{"formula": "Al2Ga5InP2As6", "sg": "Fmm2", "xc": "r²SCAN", "mean electron mass [electron masses]": 0.10}
{"formula": "SnH2F2", "sg": "P21", "case": "2D sheet, 2 layers", "xc": "LDA", "mean electron mass [electron masses]": 1.47}
{"formula": "Pb4S2SeTe", "sg": "R-3m", "xc": "r2SCAN+rVV10", "remark": "doubtful", "mean electron mass [electron masses]": 0.15}
{"formula": "Ga5InSe2S4", "sg": "Cm", "case": "2D sheet, 1 layer", "xc": "rVV10", "mean electron mass [electron masses]": 0.19}
{"formula": "Ca2SrN2", "sg": "P-3m1", "xc": "mBEEF", "mean electron mass [electron masses]": 0.29}
{"formula": "SrSbO3", "sg": "R3", "xc": "r²SCAN", "mean electron mass [electron masses]": 0.97}
{"formula": "titanite-type AlCaSiO4F", "xc": "r²SCAN", "mean electron mass [electron masses]": 0.49}
{"formula": "Pt3HfS8", "sg": "C2/m", "case": "2D sheet, 2 layers", "xc": "r²SCAN", "mean electron mass [electron masses]": 0.31}
{"formula": "SnSrS2", "sg": "Pmn21", "xc": "HISS", "mean electron mass [electron masses]": 0.21}
{"formula": "GaAgP2S6", "sg": "C2", "xc": "rVV10", "mean electron mass [electron masses]": 0.30}
{"formula": "Sc4N2O3", "sg": "C2/m", "xc": "GGA-PBEsol", "mean electron mass [electron masses]": 1.30}
{"formula": "CaMg3B16", "sg": "Pm", "xc": "GGA-PBEsol", "remark": "doubtful: the gap is so narrow that the bands may be inverted", "mean electron mass [electron masses]": 0.57}